First-principles data

We ran r2SCAN+rVV10//rev-vdW-DF2 on SiFI₂(ads) → SiI₂(ads) + F(ads) on Ti₅Si₃(0001) with mixed Si/Ti termination (remark: the same calculation in rev-vdW-DF2 missed its lab check; run without spin, with rev-vdW-DF2's change with spin added; the program warned about an electronic state; the saddle has no imaginary mode on a rigid slab; the barrier may be too low, as DFT didn't follow the whole path) and found that its activation energy from the adsorbed reactant is 0.83 eV.
When AlCl₂(ads) → AlCl(ads) + Cl(ads) on RuAl(110) with mixed Al/Ru termination is calculated with r2SCAN+rVV10//rev-vdW-DF2 (remark: the same calculation in rev-vdW-DF2 missed its lab check; the slab's lower magnetic state isn't used), the activation energy from the adsorbed reactant is 0.12 eV.
We ran r2SCAN+rVV10//rev-vdW-DF2 on the reaction Co(CH2CHCH2)(CO)3* → Co(CH2CHCH)(CO)3* + H* on Co/Si-terminated CoSi(100) precovered with 2.6 CH2CHCH2 per nm² (1.56 nm² cell) (remark: the same calculation in rev-vdW-DF2 missed its lab check on clean surfaces' barriers; the slab's lower magnetic state isn't used) and found that its activation energy from the adsorbed reactant is 0.73 eV and its E_TS(covered) − E_TS(clean), both relative to the gas phase is 0.56 eV.
We ran RPBE//rev-vdW-DF2 on PH* → H* + P* on Rh(100) (remark: the saddle is mainly another motion than the bond's breaking) and found that its activation energy from the adsorbed reactant is 0.62 eV.
We ran r2SCAN+rVV10//rev-vdW-DF2 on SiCl₄(ads) → SiCl₃(ads) + Cl(ads) on C54 TiSi₂(111) (Si termination, CH₃CH(CH₃)O precoverage 3.7 nm⁻²) (1.36 nm² cell) (remark: the same calculation in rev-vdW-DF2 missed its lab check on clean surfaces' barriers; the surface itself rearranges; the barrier may be too low, as DFT didn't follow the whole path) and found that its activation energy from the adsorbed reactant is 1.18 eV and its E_TS − E(gas-phase reactant) is 0.70 eV.
We ran RPBE//rev-vdW-DF2 on *N₂O → *NO + *N on Ir(111) predosed with chlorine to 7.8 atoms nm⁻² (1.03 nm² cell) (remark: the search may have missed a lower arrangement of the layer; an earlier saddle may be higher) and found that its activation energy from the adsorbed reactant is 1.70 eV and its E_TS − E(gas-phase reactant) is 1.76 eV.
When transfer of an H atom from adsorbed Mo((CH₃)₃CN)2(N(CH₃)₂)2 to the Mo(321) surface, giving Mo((CH₃)₃CN)2(CH₃NCH₂)(N(CH₃)₂)* + H*, with 5.4 Al atoms per nm² already adsorbed (1.67 nm² cell) is calculated with rev-vdW-DF2 (remark: this method missed its lab check on clean surfaces' barriers), the activation energy from the adsorbed reactant is 0.49 eV and the E_TS − E(gas-phase reactant) is -2.48 eV.
We ran rev-vdW-DF2 on the reaction H2* → 2 H* on Al-terminated Al3Ta(110) precovered with 8.6 CH3 per nm² (1.4 nm² cell) (remark: this method missed its lab check on clean surfaces' barriers; the layer has a lower arrangement that the search missed; the saddle is mainly another motion than the bond's breaking) and found that its activation energy from the adsorbed reactant is 0.69 eV and its E_TS − E(gas-phase reactant) is 0.63 eV.
We ran optB88-vdW//rev-vdW-DF2 on the reaction TiCpCl3* → TiCl3* + (Cp)* on Al-terminated Al3Ti(110) precovered with 5.0 C2H5 per nm² (1.4 nm² cell) (remark: the same calculation in rev-vdW-DF2 missed its lab check on clean surfaces' barriers; the program warned about an electronic state; the layer rearranges into a higher form than its reference, and a lower one may exist; a lower path, on which other bonds change too, may exist) and found that its activation energy from the adsorbed reactant is 3.69 eV and its E_TS − E(gas-phase reactant) is 3.04 eV.
When the reaction HCOOH* → HCOO* + H* on Ru(0001) precovered with 0.6 cymene per nm² (1.59 nm² cell, cymene: p-cymene) is calculated with rev-vdW-DF2 (remark: this method missed its lab check on clean surfaces' barriers), the activation energy from the adsorbed reactant is 0.24 eV and the reverse activation barrier from the separately adsorbed products is 1.33 eV.
We ran RPBE//rev-vdW-DF2 on the reaction Ni(iPr-dad)* → Ni* + iPr-dad* on Ni/Si-terminated NiSi(010) (axes b < a < c) (iPr-dad: 1,4-diisopropyl-1,4-diazabutadiene) (remark: the surface itself rearranges; may include a sideways shift of the top layer, which this method favours) and found that its activation energy from the adsorbed reactant is 0.54 eV.
We ran optB88-vdW//rev-vdW-DF2 on the reaction CoCp(CO)2* → Co(cyclo[CCHCHCHCH])(CO)2* + H* on Si-terminated CoSi2(111) precovered with 5.4 CH3 per nm² (1.49 nm² cell) (remark: the same calculation in rev-vdW-DF2 missed its lab check on clean surfaces' barriers; the surface itself rearranges) and found that its activation energy from the adsorbed reactant is 0.93 eV and its E_TS − E(gas-phase reactant) is -0.40 eV.
When the reaction CHOH* → CH* + OH* on Al/Cu-terminated θ-CuAl2(101) is calculated with optB88-vdW//rev-vdW-DF2 (remark: the same calculation in rev-vdW-DF2 missed its lab check), the activation energy from the adsorbed reactant is 0.33 eV.
We ran rev-vdW-DF2 on adsorbed cyclo[C(CH₃)(SiH₃)CHCHCHCH] → adsorbed methylcyclopentadienyl + adsorbed SiH₃ on ZrSi₂(021), Si-terminated, axes c < a < b (remark: this method missed its lab check) and found that its activation energy from the adsorbed reactant is 0.56 eV and its E_TS − E(gas-phase reactant) is -0.77 eV.
When the reaction OH* → H* + O* on Ni-terminated δ-Ni2Si(100) (axes b < a < c) precovered with 13.4 Si per nm² (1.05 nm² cell) is calculated with RPBE//rev-vdW-DF2 (remark: the surface itself rearranges; the barrier may be too high, as the path starts above the reactants' lowest state), the activation energy from the adsorbed reactant is 1.21 eV and the reverse activation barrier from the separately adsorbed products is 1.67 eV.
When the reaction Al(C₂H₅)₃Br* → Al(C₂H₅)₂Br* + C₂H₅* on Al-terminated D0₂₃-ZrAl₃(110) is calculated with r2SCAN+rVV10//rev-vdW-DF2 (remark: the same calculation in rev-vdW-DF2 missed its lab check), the activation energy from the adsorbed reactant is 0.39 eV.
We ran rev-vdW-DF2 on the reaction HfH(cyclo[CCHCHCHCH])Cp(NH)* → HfH(cyclo[CCHCHCHCH])(NH)* + (Cp)* on Hf/N-terminated HfN(100) (remark: this method missed its lab check; the saddle has no imaginary mode on a rigid slab; the barrier may be too low, as DFT didn't follow the whole path) and found that its activation energy from the adsorbed reactant is 0.88 eV.
We ran rev-vdW-DF2 on CH₃COH(ads) → CH₃CO(ads) + H(ads) on the Pt(111) surface (remark: this method missed its lab check) and found that its activation energy from the adsorbed reactant is 0.22 eV.
When the elementary step CH₂CC* + * → CH₂* + C2* on Al-terminated NiAl(100) is calculated with optB88-vdW//rev-vdW-DF2 (remark: the same calculation in rev-vdW-DF2 missed its lab check), the activation energy from the adsorbed reactant is 1.64 eV.
We ran RPBE//rev-vdW-DF2 on the reaction TiCp2(NH)* → TiCp(NH)* + (Cp)* on N/Ti-terminated TiN(100) and found that its activation energy from the adsorbed reactant is 0.14 eV.
We ran r2SCAN+rVV10//rev-vdW-DF2 on the reaction Al(C2H5)2(hfac)* → Al(C2H5)(hfac)* + C2H5* on Al/Cu-terminated η2-CuAl(001) (axes b < c < a) (hfac: hexafluoroacetylacetonate) (remark: the same calculation in rev-vdW-DF2 missed its lab check) and found that its activation energy from the adsorbed reactant is 0.44 eV and its E_TS − E(gas-phase reactant) is -2.68 eV.
When the decomposition of SiH₃Cl* to SiH₃* + Cl* over silicon-terminated tetragonal WSi₂(112) with preadsorbed bromine (6.4 atoms/nm²) (1.24 nm² cell) is calculated with rev-vdW-DF2 (remark: this method missed its lab check on clean surfaces' barriers; the surface itself rearranges; the layer has a lower arrangement that the search missed; the layer rearranges into a higher form than its reference, and a lower one may exist), the activation energy from the adsorbed reactant is 1.71 eV.
We ran optB88-vdW//rev-vdW-DF2 on Si(CH₃)₃(OC(CH₃)(CHC(CH₃)(O)))* → acac* + Si(CH₃)₃* on Co(0001) (acac: acetylacetonate) (remark: the same calculation in rev-vdW-DF2 missed its lab check) and found that its activation energy from the adsorbed reactant is 1.14 eV and its E_TS − E(gas-phase reactant) is -0.84 eV.
We ran RPBE//rev-vdW-DF2 on the elementary step Si₃H₈* ⟶ SiH₃SiH₂* + SiH₃* on Mo₃Si(110) (Si termination) precovered with 3.7 PF₃/nm² (1.35 nm² cell) (remark: the layer rearranges into a higher form than its reference, and a lower one may exist; the reactant is unbound in this method, so this means little) and found that its activation energy from the adsorbed reactant is 1.20 eV.
When SiH₃I(ads) → SiH₂I(ads) + H(ads) on HfSi(210) (Si termination, b < c < a setting) is calculated with optB88-vdW//rev-vdW-DF2 (remark: the same calculation in rev-vdW-DF2 missed its lab check; the barrier may be far too high, as the path may not begin at the reactant's lowest pose; it probably has a faster way to split), the activation energy from the adsorbed reactant is 0.44 eV and the E_TS − E(gas-phase reactant) is -1.43 eV.
We ran RPBE//rev-vdW-DF2 on the reaction Ti(N(CH3)2)2Cl2* → Ti(N(CH3)2)2Cl* + Cl* on Al-terminated γ-TiAl(110) precovered with 17.5 Al per nm² (1.37 nm² cell) (remark: the reactant is unbound in this method, so this means little) and found that its activation energy from the adsorbed reactant is 0.12 eV.
When the reaction CH3NCH* → CH3NC* + H* on Si-terminated Mo5Si3(110) is calculated with r2SCAN+rVV10//rev-vdW-DF2 (remark: the same calculation in rev-vdW-DF2 missed its lab check; the barrier may be too low, as DFT didn't follow the whole path; a much lower path may exist), the activation energy from the adsorbed reactant is 1.34 eV.
When the reaction Al(CH2CHCH2)(CH3)2* → Al(CH2CHCH2)(CH3)* + CH3* on Al-terminated Ni2Al3(10-11) is calculated with rev-vdW-DF2 (remark: this method missed its lab check), the activation energy from the adsorbed reactant is 0.34 eV and the E_TS − E(gas-phase reactant) is -1.89 eV.
We ran optB88-vdW//rev-vdW-DF2 on the reaction Ni(tmeda)(C2H4)Cl* → Ni(tmeda)Cl* + C2H4* on Ni(111) (tmeda: tetramethylethylenediamine) (remark: the same calculation in rev-vdW-DF2 missed its lab check; the path may rise further; only an estimate, as no saddle converged; further bonds break past the saddle) and found that its activation energy from the adsorbed reactant is 0.30 eV.
We ran optB88-vdW//rev-vdW-DF2 on the reaction Si2H6* → 2 SiH3* on Si-terminated tetragonal MoSi2(112) precovered with 4.0 N(CH3)2 per nm² (1.24 nm² cell) (remark: the same calculation in rev-vdW-DF2 missed its lab check on clean surfaces' barriers; the barrier may be too high, as the path starts above the reactants' lowest state) and found that its activation energy from the adsorbed reactant is 1.51 eV, its E_TS − E(gas-phase reactant) is 1.04 eV and its E_TS(covered) − E_TS(clean), both relative to the gas phase is 0.84 eV.
We ran RPBE//rev-vdW-DF2 on the reaction HF* → F* + H* on Si-terminated IrSi(011) (axes b < a < c) precovered with 10.2 F per nm² (1.57 nm² cell) (remark: the surface itself rearranges; the layer rearranges into a lower form than its reference; an adsorbed state may be short-lived; the layer has a lower arrangement that the search missed; counts from the reactant's rearranged layer; the search may have missed a lower arrangement of the layer; may include a further rebuilding of the surface) and found that its activation energy from the adsorbed reactant is 0.97 eV.
When the reaction Pt(CH3)3(Cp)* → Pt(CH3)3* + (Cp)* on Si-terminated PtSi(011) (axes b < a < c) precovered with 5.7 I per nm² (1.58 nm² cell) is calculated with RPBE//rev-vdW-DF2 (remark: the surface itself rearranges; the layer rearranges into a higher form than its reference, and a lower one may exist; the reactant is unbound in this method, so this means little), the activation energy from the adsorbed reactant is 2.25 eV.